Relaxed structures from a DFT study of these cases:
- an N dangling bond (backed by three Ga) with added F near the interface of Al2O3 on Al0.25Ga0.75N(0001)
- an N dangling bond (backed by three Ga) near the interface of Al2O3 on Al0.25Ga0.75N(0001)

They can include metastable forms and reference structures, such as a clean host or a free molecule. Learned potentials proposed many of the starting structures, and made any amorphous part.

A periodic cell (Al71FGa56H3N75O79, charge -2), relaxed in r2SCAN:
285
Lattice="11.4785 0 0 -0.4415 11.47 0 -0.3357 -0.4538 23.5157" pbc="T T T"
N 3.48 0.9 0.011
N 5.632 3.188 0.09
N 2.551 3.967 0.084
N 7.865 5.504 0.108
N 0.799 10.067 0.07
N 8.745 2.409 0.195
N 10.961 4.799 0.19
N 4.708 6.287 0.228
N 6.91 8.596 0.21
N 6.534 0.17 0.333
N 0.333 1.671 0.329
N 1.736 7.068 0.299
N 3.941 9.333 0.268
N 10.033 7.843 0.355
N 9.106 10.916 0.354
Al 5.158 1.464 0.714
Ga 2.096 2.153 0.677
Ga 7.386 3.723 0.727
Ga 2.552 10.643 0.745
Ga 10.539 2.95 0.778
Ga 4.312 4.442 0.753
Ga 1.264 5.22 0.796
Ga 6.538 6.759 0.791
Ga 10.97 11.393 0.793
Al 8.289 0.727 0.893
Ga 9.583 6 0.855
Al 3.483 7.576 0.852
Ga 0.356 8.349 0.864
Ga 8.661 9.103 0.917
Al 5.654 9.845 0.867
N 5.168 1.39 2.682
N 2.168 2.173 2.737
N 7.397 3.73 2.729
N 4.311 4.489 2.734
N 3.394 7.559 2.747
N 2.544 10.668 2.728
N 8.234 0.684 2.78
N 10.494 2.987 2.77
N 1.248 5.295 2.77
N 9.609 6.02 2.808
N 6.517 6.797 2.757
N 0.391 8.294 2.812
N 8.711 9.087 2.84
N 5.652 9.893 2.761
N 10.935 11.337 2.789
Al 6.496 0.187 3.342
Al 3.435 0.935 3.335
Ga 0.366 1.69 3.301
Ga 5.63 3.191 3.315
Ga 2.548 3.96 3.347
Ga 3.857 9.368 3.344
Ga 8.735 2.477 3.374
Ga 10.955 4.745 3.392
Ga 7.828 5.504 3.377
Ga 4.745 6.276 3.35
Al 1.68 7.033 3.377
Ga 10.065 7.813 3.394
Ga 6.94 8.578 3.411
Ga 0.801 10.11 3.399
Ga 9.161 10.889 3.4
N 6.512 0.176 5.252
N 3.403 0.887 5.268
N 0.306 1.716 5.313
N 8.771 2.471 5.344
N 5.636 3.211 5.29
N 2.539 3.976 5.317
N 7.803 5.544 5.337
N 4.789 6.311 5.321
N 1.661 7.031 5.285
N 3.834 9.382 5.308
N 10.925 4.709 5.366
N 10.028 7.839 5.353
N 6.979 8.558 5.372
N 0.825 10.118 5.359
N 9.159 10.834 5.366
Ga 11.385 -0.081 5.948
Ga 8.276 0.676 5.931
Ga 5.167 1.427 5.903
Ga 2.086 2.183 5.931
Al 10.504 2.95 5.941
Ga 7.405 3.729 5.923
Ga 4.312 4.502 5.893
Ga 9.602 6.024 5.927
Al 6.521 6.804 5.918
Ga 3.424 7.577 5.916
Ga 0.343 8.323 5.939
Al 8.725 9.083 5.937
Ga 5.624 9.866 5.916
Al 2.546 10.627 5.927
Ga 1.22 5.25 5.956
N 4.263 4.493 7.841
N 6.523 6.806 7.811
N 8.743 9.09 7.837
N 2.563 10.602 7.833
N -0.064 -0.057 7.921
N 8.275 0.701 7.897
N 5.153 1.443 7.861
N 2.051 2.223 7.927
N 10.491 2.899 7.865
N 7.428 3.698 7.884
N 1.246 5.223 7.94
N 9.609 6.009 7.875
N 3.426 7.62 7.878
N 0.341 8.309 7.893
N 5.576 9.873 7.871
Ga 5.618 3.233 8.445
Ga 4.748 6.294 8.422
Ga 6.952 8.617 8.448
Ga 6.492 0.19 8.506
Ga 3.386 0.919 8.51
Al 0.324 1.683 8.538
Al 8.741 2.445 8.462
Al 2.565 3.963 8.479
Ga 10.9 4.714 8.505
Ga 7.831 5.521 8.473
Ga 1.672 7.05 8.511
Ga 10.051 7.789 8.511
Al 3.849 9.375 8.477
Ga 0.801 10.091 8.533
Ga 9.189 10.879 8.496
N 8.763 2.463 10.349
N 4.756 6.273 10.346
N 5.588 3.268 10.384
N 2.644 3.975 10.391
N 7.8 5.534 10.425
N 6.923 8.697 10.385
N 3.847 9.413 10.376
N 9.204 10.875 10.442
N 6.447 0.204 10.47
N 3.356 0.885 10.484
N 0.29 1.675 10.492
N 10.865 4.691 10.48
N 1.686 7.027 10.486
N 10.054 7.755 10.459
N 0.845 10.038 10.498
Ga 7.39 3.711 10.919
Ga 1.226 5.197 10.888
Ga 5.109 1.511 11.039
Al 10.445 2.924 11.043
Al 4.368 4.557 10.997
Ga 6.493 6.863 10.968
Ga 3.484 7.597 10.98
Ga 8.737 9.101 11.005
Al 5.582 9.909 11.005
Ga 8.271 0.677 11.06
Ga 2.072 2.224 11.067
Al 2.541 10.597 11.119
Ga -0.072 -0.196 11.179
Ga 9.533 6.006 11.18
Ga 0.332 8.254 11.156
H 8.31 0.665 12.59
O 7.304 3.353 12.749
O 1.163 4.985 12.714
O 6.58 7.341 12.733
O 5.317 9.923 12.745
O 4.718 4.756 12.765
O 3.864 7.49 12.784
O 9.047 8.945 12.822
O 4.705 2.017 12.856
O 10.381 2.969 12.863
O 2.572 10.784 12.915
O 1.855 2.422 12.977
O 8.993 6.101 13.005
O 0.229 7.853 13.048
O -0.26 10.681 12.964
Al 5.661 3.373 13.645
Al 8.141 7.633 13.57
Al 8.73 2.842 13.742
Al 0.49 3.564 13.665
Al 5.312 8.306 13.713
Al 3.986 6.043 13.805
Al 0.836 6.357 13.795
Al 4.14 10.747 13.86
Al 3.283 2.159 14.004
Al 10.553 9.17 13.962
Al 1.099 11.151 14.184
O 8.624 1.264 14.586
O -0.372 5.312 14.571
O 2.41 6.149 14.651
Al 9.338 5.699 14.799
O 6.95 8.571 14.752
O 5.498 0.421 14.851
O 4.125 3.506 14.872
O 5.094 6.782 14.922
O 4.24 9.316 14.885
O 3.052 0.689 15.01
O 0.366 0.816 14.967
O 9.006 3.947 15.035
O 9.613 7.608 14.967
O 6.669 2.916 15.09
O 0.715 9.642 15.109
O 9.438 10.199 15.105
Al 10.113 0.457 15.227
O 0.871 3.343 15.38
Al 7.008 1.091 15.46
O 7.521 5.868 15.478
Al 7.977 9.555 15.855
Al 6.502 7.236 16.017
Al 7.492 4.153 16.16
Al -0.098 4.732 16.328
Al 4.464 0.77 16.418
Al 2.36 6.356 16.427
O 7.239 11.017 16.426
Al 0.531 1.892 16.512
Al 4.323 3.855 16.619
Al 4.021 9.047 16.584
O 10.241 1.353 16.705
O 2.519 8.102 16.691
O 9.74 5.702 16.769
O 0.718 6.188 16.798
Al 0.975 9.101 16.764
Al 9.65 7.487 16.901
O 7.973 8.154 16.954
O 6.141 1.354 17.064
O 3.811 2.276 17.233
O 5.925 4.487 17.175
O 5.307 7.957 17.23
O 3.235 5.105 17.306
O 10.78 8.809 17.282
O 3.944 10.668 17.33
O -0.154 3.402 17.544
O 8.48 3.724 17.648
O 1.411 1.094 17.788
Al 7.162 0.311 17.965
Al 9.623 2.414 17.954
O 1.552 9.744 18.339
Al 9.075 5.282 18.523
O 8.509 1.123 18.65
O 9.699 7.156 18.824
Al 1.506 -0.128 19.045
Al 3.529 2.295 19.014
Al 5.946 4.62 18.997
Al 5.053 7.602 18.96
Al 10.249 9.207 18.981
O 5.881 10.745 19.126
O 8.646 10.018 19.191
O -0.662 10.911 19.204
O 2.174 3.501 19.262
Al 2.92 5.207 19.297
O 4.657 5.929 19.285
O 1.668 6.537 19.328
O 3.72 8.731 19.267
Al 4.056 10.582 19.286
Al 0.279 3.428 19.365
O 10.631 4.902 19.353
O 3.363 0.553 19.456
O 10.569 2.103 19.487
O 4.993 3.231 19.488
Al 1.924 8.35 19.549
Al 9.864 0.424 19.59
O 7.552 5.174 19.564
Al -0.213 6.568 19.69
O 6.473 8.046 19.823
Al 7.088 9.64 19.763
O 0.097 8.396 19.951
O 1.242 10.827 20.887
O 0.556 3.865 21.148
O 6.833 2.034 21.238
O 3.08 4.972 21.164
O 3.936 10.527 21.194
O 9.294 0.525 21.297
F 1.534 1.672 21.442
O 3.726 2.238 21.363
O 10.735 6.306 21.444
O 2.042 8.407 21.388
Al 3.029 0.469 21.524
Al 5.374 2.888 21.498
O 8.971 3.815 21.501
O 5.831 4.716 21.477
Al 7.61 5.068 21.532
O 7.234 9.687 21.528
O 7.982 6.863 21.627
O 4.806 7.551 21.613
O 10.001 9.182 21.628
Al 0.479 9.42 21.636
Al 2.224 3.375 21.668
Al 8.428 2.061 21.821
Al 10.596 4.523 21.835
Al 6.593 8.008 21.777
Al 4.451 5.796 21.874
Al 3.632 8.919 21.909
Al 9.585 7.475 22.045
Al 8.761 10.409 22.052
H 6.226 -0.307 22.822
H 1.388 6.645 22.792

A periodic cell (Al71FGa56H3N75O79, charge -1, net moment 1 μB), relaxed in r2SCAN:
285
Lattice="11.4785 0 0 -0.4415 11.47 0 -0.3357 -0.4538 23.5157" pbc="T T T"
N 3.495 0.889 0.033
N 5.626 3.183 0.086
N 2.555 3.981 0.106
N 7.861 5.504 0.096
N 0.801 10.071 0.061
N 8.748 2.409 0.174
N 10.96 4.805 0.162
N 4.711 6.289 0.218
N 6.91 8.596 0.201
N 6.544 0.167 0.323
N 1.737 7.07 0.286
N 10.033 7.846 0.343
N 3.942 9.332 0.26
N 9.112 10.917 0.335
N 0.351 1.678 0.456
Al 5.179 1.46 0.72
Ga 2.198 2.179 0.709
Ga 7.372 3.728 0.715
Ga 10.475 3.024 0.784
Ga 4.328 4.455 0.756
Ga 1.26 5.233 0.795
Ga 9.574 6.011 0.841
Ga 6.536 6.761 0.785
Al 3.487 7.575 0.846
Ga 2.564 10.63 0.753
Ga 10.955 11.303 0.81
Al 8.29 0.725 0.884
Ga 0.357 8.339 0.855
Ga 8.654 9.095 0.908
Al 5.655 9.843 0.86
N 5.172 1.389 2.68
N 2.16 2.169 2.727
N 10.51 2.976 2.745
N 7.405 3.728 2.716
N 4.316 4.488 2.733
N 6.52 6.797 2.748
N 3.396 7.558 2.739
N 2.547 10.666 2.727
N 8.239 0.684 2.768
N 1.247 5.299 2.763
N 9.612 6.017 2.792
N 0.392 8.298 2.801
N 8.717 9.089 2.828
N 5.655 9.893 2.753
N 10.942 11.353 2.772
Al 6.498 0.184 3.342
Al 3.444 0.928 3.338
Ga 5.636 3.191 3.317
Ga 2.552 3.972 3.349
Ga 3.864 9.363 3.346
Ga 0.37 1.691 3.351
Ga 8.731 2.473 3.372
Ga 10.959 4.753 3.392
Ga 7.829 5.504 3.372
Ga 4.748 6.279 3.352
Al 1.683 7.038 3.376
Ga 10.066 7.811 3.391
Ga 6.943 8.578 3.409
Ga 0.81 10.106 3.401
Ga 9.155 10.889 3.4
N 6.517 0.176 5.246
N 3.403 0.89 5.261
N 0.308 1.716 5.32
N 8.779 2.472 5.332
N 5.641 3.211 5.285
N 2.541 3.974 5.308
N 7.806 5.544 5.328
N 4.791 6.312 5.316
N 1.661 7.032 5.279
N 10.03 7.838 5.344
N 3.835 9.383 5.303
N 10.926 4.705 5.355
N 6.983 8.559 5.364
N 0.823 10.121 5.351
N 9.165 10.835 5.356
Ga 8.279 0.676 5.933
Ga 5.171 1.427 5.904
Ga 2.095 2.186 5.944
Ga 7.408 3.731 5.923
Ga 4.316 4.503 5.892
Ga 9.602 6.024 5.926
Al 6.523 6.804 5.916
Ga 3.425 7.578 5.917
Ga 0.344 8.322 5.94
Al 8.727 9.082 5.936
Ga 5.627 9.866 5.917
Al 2.548 10.628 5.928
Ga 11.386 -0.086 5.961
Al 10.503 2.953 5.952
Ga 1.222 5.252 5.956
N 4.264 4.493 7.836
N 6.525 6.805 7.805
N 8.745 9.092 7.832
N 2.563 10.603 7.829
N -0.063 -0.056 7.921
N 8.278 0.701 7.891
N 5.154 1.443 7.857
N 2.052 2.223 7.926
N 10.492 2.9 7.865
N 7.431 3.697 7.878
N 1.246 5.222 7.933
N 9.611 6.009 7.87
N 3.427 7.62 7.873
N 0.342 8.31 7.889
N 5.578 9.873 7.867
Ga 5.62 3.233 8.444
Ga 4.751 6.295 8.421
Ga 6.954 8.616 8.447
Ga 6.494 0.189 8.507
Ga 3.389 0.918 8.513
Al 0.325 1.683 8.544
Al 8.742 2.445 8.466
Al 2.567 3.965 8.481
Ga 10.901 4.716 8.509
Ga 7.833 5.521 8.473
Ga 1.673 7.05 8.511
Ga 10.052 7.79 8.511
Al 3.85 9.375 8.476
Ga 0.803 10.09 8.537
Ga 9.188 10.879 8.5
N 8.764 2.463 10.349
N 4.756 6.275 10.341
N 5.59 3.268 10.381
N 2.644 3.975 10.39
N 7.801 5.534 10.421
N 6.925 8.697 10.381
N 3.847 9.412 10.373
N 9.204 10.876 10.442
N 6.448 0.203 10.468
N 3.357 0.885 10.483
N 0.291 1.676 10.492
N 10.866 4.692 10.479
N 1.685 7.027 10.483
N 10.054 7.756 10.456
N 0.845 10.039 10.498
Ga 7.392 3.711 10.92
Ga 1.226 5.197 10.891
Ga 5.111 1.511 11.038
Al 10.446 2.925 11.045
Al 4.37 4.558 10.995
Ga 6.492 6.862 10.966
Ga 3.484 7.596 10.979
Ga 8.736 9.102 11.004
Al 5.583 9.908 11.003
Ga 8.271 0.678 11.063
Ga 2.073 2.225 11.068
Al 2.542 10.596 11.118
Ga -0.072 -0.194 11.181
Ga 9.531 6.007 11.179
Ga 0.331 8.254 11.155
H 8.311 0.666 12.594
O 7.308 3.353 12.749
O 1.161 4.986 12.716
O 6.577 7.341 12.731
O 5.315 9.918 12.742
O 4.722 4.759 12.759
O 3.858 7.484 12.783
O 9.046 8.947 12.821
O 4.708 2.017 12.854
O 10.383 2.971 12.865
O 2.571 10.784 12.912
O 1.854 2.422 12.978
O 8.989 6.102 13.003
O 0.225 7.856 13.046
O -0.261 10.689 12.967
Al 5.663 3.377 13.638
Al 8.138 7.636 13.566
Al 8.735 2.844 13.742
Al 0.492 3.562 13.665
Al 5.306 8.301 13.71
Al 3.98 6.037 13.806
Al 0.833 6.361 13.792
Al 4.14 10.744 13.854
Al 3.287 2.159 13.998
Al 10.551 9.174 13.958
Al 1.101 11.152 14.183
O 8.631 1.268 14.593
O -0.375 5.324 14.577
O 2.404 6.149 14.655
O 5.505 0.414 14.845
Al 9.332 5.7 14.794
O 6.945 8.569 14.752
O 4.12 3.519 14.859
O 5.088 6.779 14.922
O 4.233 9.313 14.881
O 3.058 0.688 15.005
O 0.372 0.812 14.983
O 9.006 3.948 15.039
O 9.603 7.606 14.968
O 6.663 2.917 15.089
O 0.717 9.64 15.107
O 9.438 10.197 15.105
Al 10.115 0.454 15.233
O 0.86 3.345 15.385
Al 7.01 1.093 15.457
O 7.517 5.866 15.486
Al 7.973 9.556 15.851
Al 6.496 7.236 16.015
Al 7.487 4.151 16.16
Al -0.109 4.734 16.326
Al 4.47 0.763 16.4
Al 2.353 6.348 16.43
O 7.242 11.02 16.429
Al 0.527 1.897 16.517
Al 4.322 3.86 16.603
Al 4.017 9.043 16.578
O 10.244 1.339 16.722
O 2.515 8.095 16.702
O 9.733 5.702 16.779
O 0.716 6.176 16.823
Al 0.974 9.096 16.759
Al 9.64 7.486 16.894
O 7.968 8.162 16.961
O 6.136 1.354 17.06
O 3.808 2.276 17.199
O 5.918 4.479 17.181
O 5.3 7.953 17.231
O 3.234 5.1 17.311
O 10.78 8.801 17.278
O 3.939 10.666 17.327
O -0.176 3.408 17.546
O 8.47 3.72 17.652
O 1.422 1.137 17.818
Al 7.155 0.313 17.962
Al 9.614 2.411 17.954
O 1.553 9.749 18.336
Al 9.064 5.278 18.522
O 8.498 1.122 18.662
O 9.695 7.157 18.83
Al 1.504 -0.127 19.037
Al 3.481 2.283 18.956
Al 5.926 4.605 18.998
Al 5.046 7.594 18.957
Al 10.246 9.203 18.969
O 5.875 10.743 19.122
O 8.648 10.022 19.215
O -0.662 10.909 19.182
O 2.154 3.497 19.255
Al 2.911 5.197 19.296
O 4.646 5.923 19.3
O 1.664 6.532 19.338
O 3.719 8.731 19.278
Al 4.049 10.584 19.277
Al 0.27 3.422 19.354
O 10.612 4.894 19.385
O 3.354 0.554 19.457
O 10.564 2.097 19.491
O 4.951 3.217 19.491
Al 1.925 8.346 19.538
Al 9.862 0.416 19.579
O 7.536 5.166 19.563
Al -0.215 6.571 19.679
Al 7.078 9.633 19.75
O 6.468 8.038 19.82
O 0.097 8.402 19.945
O 1.218 10.858 20.893
O 0.55 3.832 21.15
O 6.806 2.011 21.233
O 3.067 4.96 21.171
O 3.922 10.536 21.198
O 9.32 0.532 21.308
O 3.681 2.227 21.385
O 10.747 6.313 21.442
O 2.035 8.422 21.381
Al 3.028 0.462 21.54
Al 5.342 2.876 21.456
O 8.955 3.809 21.492
O 5.82 4.7 21.467
Al 7.596 5.066 21.516
O 7.22 9.689 21.52
O 7.981 6.859 21.62
O 4.802 7.548 21.611
O 10.002 9.182 21.627
Al 0.475 9.42 21.612
F 1.479 1.651 21.676
Al 2.214 3.372 21.692
Al 8.407 2.06 21.792
Al 10.585 4.529 21.787
Al 6.588 8.003 21.765
Al 4.446 5.79 21.859
Al 3.631 8.919 21.897
Al 9.584 7.473 22.031
Al 8.75 10.399 22.027
H 6.229 -0.307 22.812
H 1.388 6.645 22.779

A periodic cell (Al71FGa56H3N75O79), relaxed in r2SCAN:
285
Lattice="11.4785 0 0 -0.4415 11.47 0 -0.3357 -0.4538 23.5157" pbc="T T T"
N 3.473 0.878 0.052
N 2.538 3.973 0.123
N 7.845 5.497 0.099
N 0.79 10.057 0.071
N 8.735 2.404 0.181
N 10.942 4.797 0.173
N 4.7 6.274 0.221
N 6.906 8.585 0.204
N 6.529 0.152 0.339
N 1.726 7.061 0.29
N 10.02 7.841 0.341
N 3.937 9.324 0.261
N 9.106 10.916 0.344
N 0.347 1.671 0.435
N 5.617 3.158 0.462
Ga 2.16 2.162 0.728
Al 5.141 1.382 0.794
Ga 10.497 2.989 0.775
Ga 7.418 3.736 0.751
Ga 4.275 4.476 0.809
Ga 1.238 5.229 0.806
Ga 9.564 6.009 0.846
Ga 6.527 6.756 0.794
Al 3.475 7.571 0.848
Ga 2.545 10.611 0.76
Ga 10.956 11.329 0.804
Al 8.278 0.715 0.893
Ga 0.342 8.331 0.862
Ga 8.65 9.093 0.913
Al 5.651 9.823 0.871
N 5.157 1.355 2.735
N 2.156 2.163 2.749
N 3.387 7.552 2.741
N 2.536 10.653 2.734
N 8.229 0.675 2.776
N 10.5 2.968 2.756
N 7.403 3.723 2.752
N 4.295 4.49 2.778
N 1.234 5.292 2.77
N 9.6 6.013 2.795
N 6.51 6.789 2.755
N 0.382 8.287 2.805
N 8.709 9.082 2.831
N 5.649 9.88 2.761
N 10.935 11.344 2.782
Ga 5.621 3.176 3.329
Al 6.499 0.16 3.368
Al 3.423 0.908 3.368
Ga 0.361 1.681 3.354
Ga 8.731 2.453 3.388
Ga 2.526 3.966 3.374
Ga 10.945 4.75 3.397
Ga 7.824 5.511 3.39
Ga 4.739 6.286 3.374
Al 1.674 7.032 3.383
Ga 10.059 7.807 3.399
Ga 6.938 8.57 3.419
Ga 3.855 9.355 3.356
Ga 0.8 10.093 3.407
Ga 9.149 10.878 3.406
N 6.516 0.165 5.263
N 3.393 0.881 5.28
N 0.303 1.71 5.324
N 8.774 2.464 5.341
N 5.635 3.203 5.293
N 2.532 3.968 5.324
N 7.801 5.538 5.338
N 4.786 6.308 5.329
N 1.656 7.025 5.283
N 10.024 7.831 5.349
N 3.83 9.377 5.309
N 10.919 4.699 5.358
N 6.979 8.552 5.369
N 0.816 10.113 5.356
N 9.161 10.828 5.36
Ga 8.277 0.666 5.945
Ga 5.167 1.418 5.914
Ga 7.402 3.724 5.932
Ga 4.312 4.497 5.902
Ga 9.599 6.019 5.936
Al 6.519 6.801 5.927
Ga 3.417 7.573 5.927
Ga 0.338 8.315 5.947
Al 8.723 9.076 5.944
Ga 5.622 9.855 5.928
Al 2.541 10.617 5.939
Ga 11.381 -0.092 5.969
Ga 2.086 2.178 5.959
Al 10.502 2.948 5.959
Ga 1.215 5.249 5.967
N 4.265 4.489 7.842
N 6.526 6.802 7.811
N 8.744 9.091 7.837
N 2.559 10.597 7.836
N -0.066 -0.059 7.926
N 8.28 0.698 7.898
N 5.154 1.437 7.863
N 2.051 2.219 7.934
N 10.494 2.897 7.869
N 7.434 3.692 7.883
N 1.246 5.219 7.939
N 9.611 6.005 7.875
N 3.425 7.616 7.876
N 0.34 8.307 7.892
N 5.577 9.867 7.873
Ga 5.621 3.228 8.447
Ga 4.75 6.293 8.424
Ga 6.495 0.183 8.511
Ga 3.389 0.913 8.518
Al 8.745 2.441 8.472
Al 2.567 3.961 8.486
Ga 10.902 4.713 8.515
Ga 7.833 5.519 8.478
Ga 1.673 7.048 8.516
Ga 10.051 7.788 8.515
Ga 6.954 8.613 8.455
Al 3.849 9.369 8.48
Ga 0.799 10.086 8.543
Ga 9.189 10.876 8.511
Al 0.325 1.679 8.551
N 4.759 6.276 10.34
N 8.775 2.46 10.353
N 5.599 3.265 10.38
N 2.651 3.972 10.394
N 7.805 5.535 10.424
N 6.928 8.695 10.387
N 3.849 9.408 10.371
N 6.457 0.199 10.47
N 3.363 0.882 10.485
N 0.299 1.674 10.498
N 10.873 4.693 10.484
N 1.688 7.026 10.484
N 10.056 7.758 10.457
N 0.84 10.039 10.502
N 9.206 10.878 10.454
Ga 7.403 3.711 10.915
Ga 1.234 5.197 10.891
Ga 5.12 1.506 11.03
Al 10.458 2.925 11.046
Al 4.38 4.558 10.987
Ga 6.493 6.86 10.97
Ga 3.487 7.595 10.983
Ga 8.738 9.102 11.01
Al 5.584 9.905 11.003
Ga 8.274 0.678 11.072
Ga 2.08 2.222 11.07
Al 2.543 10.589 11.108
Ga -0.069 -0.192 11.192
Ga 9.537 6.01 11.174
Ga 0.334 8.252 11.152
H 8.307 0.682 12.605
O 7.34 3.36 12.743
O 4.757 4.769 12.741
O 1.185 4.993 12.719
O 6.575 7.345 12.734
O 5.307 9.92 12.739
O 4.735 2.013 12.847
O 3.86 7.48 12.786
O 9.049 8.952 12.827
O 10.413 2.974 12.867
O 2.563 10.758 12.894
O 1.868 2.421 12.989
O 9.005 6.117 12.996
O 0.236 7.865 13.043
O -0.266 10.712 12.991
Al 5.692 3.385 13.613
Al 8.132 7.639 13.564
Al 8.769 2.849 13.735
Al 0.516 3.576 13.666
Al 5.3 8.312 13.708
Al 3.999 6.03 13.803
Al 0.858 6.375 13.786
Al 4.132 10.761 13.846
Al 3.317 2.16 13.981
Al 10.556 9.166 13.961
Al 1.128 11.127 14.174
O 8.695 1.285 14.615
O -0.349 5.34 14.579
O 2.42 6.155 14.66
O 5.576 0.398 14.817
O 4.142 3.548 14.814
Al 9.359 5.721 14.771
O 6.95 8.585 14.751
O 5.094 6.788 14.927
O 4.225 9.329 14.882
O 3.133 0.643 14.95
O 9.038 3.966 15.026
O 9.632 7.618 14.969
O 0.44 0.787 15.06
O 6.693 2.92 15.071
O 0.74 9.625 15.111
O 9.458 10.196 15.118
Al 10.163 0.443 15.258
Al 7.061 1.103 15.443
O 0.861 3.348 15.397
O 7.548 5.894 15.446
Al 7.982 9.563 15.848
Al 6.507 7.246 16.003
Al 7.521 4.174 16.116
Al 4.547 0.738 16.338
Al -0.109 4.751 16.33
Al 2.367 6.349 16.431
O 7.272 11.034 16.436
Al 0.526 1.927 16.533
Al 4.353 3.871 16.555
Al 4.023 9.055 16.576
O 2.529 8.096 16.731
O 10.289 1.308 16.771
O 9.742 5.716 16.785
O 0.732 6.177 16.839
Al 0.985 9.091 16.765
Al 9.653 7.501 16.886
O 6.155 1.369 17.04
O 3.794 2.255 17.033
O 7.981 8.168 16.958
O 5.938 4.536 17.091
O 5.317 7.982 17.226
O 3.247 5.079 17.291
O 10.793 8.811 17.29
O 3.947 10.689 17.328
O -0.184 3.415 17.553
O 8.471 3.731 17.632
O 1.512 1.241 17.924
Al 7.161 0.325 17.955
Al 9.611 2.422 17.957
O 1.563 9.777 18.34
Al 9.058 5.297 18.511
Al 3.019 2.128 18.585
O 8.487 1.149 18.67
O 9.701 7.178 18.84
Al 5.912 4.675 18.881
Al 5.053 7.632 18.949
Al 10.24 9.201 18.977
Al 1.497 -0.161 19.128
O 5.88 10.771 19.13
O 2.095 3.526 19.206
O 8.65 10.045 19.226
O -0.664 10.931 19.17
O 4.881 3.286 19.311
Al 2.936 5.18 19.263
O 4.65 5.961 19.26
O 1.678 6.53 19.34
O 3.726 8.761 19.286
Al 4.056 10.613 19.28
Al 0.233 3.459 19.387
O 10.593 4.909 19.395
O 3.353 0.6 19.5
O 10.561 2.106 19.499
O 7.512 5.176 19.531
Al 1.939 8.341 19.54
Al 9.847 0.425 19.583
Al -0.207 6.581 19.685
O 6.47 8.06 19.824
Al 7.079 9.657 19.764
O 0.111 8.415 19.946
O 1.229 10.854 20.931
Al 5.329 2.916 20.991
O 3.087 4.943 21.138
O 0.56 3.847 21.176
O 3.934 10.547 21.203
O 9.288 0.539 21.307
O 6.771 2.046 21.257
O 10.748 6.32 21.448
O 2.045 8.417 21.384
F 1.604 1.691 21.489
O 8.946 3.812 21.487
O 5.805 4.66 21.452
Al 7.579 5.056 21.496
O 7.218 9.691 21.534
Al 3.086 0.488 21.554
O 3.829 2.271 21.599
O 7.969 6.844 21.617
O 4.803 7.532 21.615
O 9.997 9.181 21.622
Al 0.481 9.406 21.631
Al 2.254 3.392 21.712
Al 8.391 2.068 21.8
Al 10.582 4.534 21.805
Al 6.586 8.002 21.765
Al 4.448 5.772 21.862
Al 3.638 8.918 21.897
Al 9.573 7.472 22.029
Al 8.749 10.403 22.037
H 6.199 -0.31 22.828
H 1.373 6.635 22.783
